We ran r2SCAN+rVV10 on Rb2HgAuCl6 (C2/m) and found that its theoretical lowest direct bandgap is 0.68 eV and its theoretical energy gap including spin-orbit interaction is 0.37 eV.

We ran DFT-HSE06 on Li5PO4F2 (Amm2, no. 38) and found that its theoretical lowest direct bandgap is 8.73 eV and its theoretical energy gap including spin-orbit interaction is 8.29 eV.